First-principles data

Within PET-OMAD-S (machine-learned potential), rhombohedral ordered Mg₀.₂Zn₀.₈O (R3m) ((0001) in-plane biaxial strain of -1.5%) is found to have a strain energy of 4.018 meV/atom and a ⟨σ∥⟩ (tension positive) of -3.628 GPa.
Within GGA-PBEsol, monoclinic Ga₆P₃As₂Sb (Cm) (+2% (010) biaxial strain, out-of-plane dimension fixed) is found to have a strain energy of 8.944 meV/atom and a ⟨σ∥⟩ (tension positive) of 3.202 GPa.